DFT results

| Compound | Space group | Method | Result |
|---|---|---|---|
| triclinic Ta3Nb5AlGaGe2 | P1 | HSE12s | electronic density of states near the Fermi level (within about 0.4 eV) 0.516 states/eV per atom; mixing enthalpy with respect to P422 Ta8AlGaGe2 and P422 Nb8AlGaGe2 -3.23 meV per atom |
| Zr2InAlC | P4/mmm | PET-OMAD-S (machine-learned potential) | lowest ω_opt(Γ) (< 0 if imaginary) 118.1 1/cm |